Simulation summary

r²SCAN gives AlGa4In2Sb7 in Imm2, orthorhombic a calculated smallest valence-to-conduction band gap at the same k-point of 0.374 eV.
r²SCAN predicts that Mo3N6WZr2 in P312, trigonal has a V/N of 10.7 Å³ per atom.
r²SCAN gives Ni4AgSb in C2/m a heat of formation of 0.11 eV per atom.
PBEsol on HSE06 bands + spin-orbit coupling gives GeN4SiZn2 in I-42m, tetragonal a hole drift mobility μ_p (⊥ c, T = 300 K) of 46.78 cm² V⁻¹ s⁻¹, a μ_h,c (300 K) of 1.129 cm² V⁻¹ s⁻¹, a μ_p (∥ stress, 300 K) of 1.129 cm² V⁻¹ s⁻¹ and a mean transverse hole mobility μ_h (⊥ loading axis, T = 300 K) of 46.78 cm² V⁻¹ s⁻¹.
r²SCAN predicts that Pb2CdSe3 in C2/m has a V/N of 27.3 Å³ per atom.
SCAN predicts that AlCuNiTi in F-43m, cubic (under an applied pressure of 8 GPa) has a V/N of 12.2 Å³ per atom.
r2SCAN+rVV10 predicts that B2F8Ta in C2/m, monoclinic (remark: doubtful: a missing or small moment may come from starting with too little spin, or none) has a DOS near E_F (about ±0.4 eV) of 0.423 states/eV per atom.
HSE06+D3(BJ) predicts that α-SnO in P4/nmm (-3% uniaxial strain along [110], other dimensions held) has a lowest zone-centre optic mode frequency (negative when imaginary) of 121.4 cm⁻¹.
LDA predicts that Cl2Mg2Se in P-3m1, trigonal has a heat of formation of -1.84 eV per atom.
r²SCAN gives BiO12Y6 in R-3, rhombohedral (-1.5% (11-20) biaxial strain) a V/N of 13.7 Å³ per atom.
PBEsol predicts that LaYAgZn in P4mm has a directionally averaged resistivity–mean free path product of 16.31 10⁻¹⁶ Ω m², a ρλ figure of merit for basal-plane transport of 15.89 10⁻¹⁶ Ω m², a bulk resistivity × MFP, c direction of 17.23 10⁻¹⁶ Ω m², a Poisson's ratio (Hill) of 0.329, an aggregate compressional wave velocity V_P of 3.689 km s⁻¹ and a transverse elastic wave velocity in the polycrystal of 1.861 km s⁻¹.
LDA predicts that Mg2IrAl3 in P63/mmc (remark: doubtful: it includes the strain energy of another functional's geometry) has a heat of formation of -0.45 eV per atom.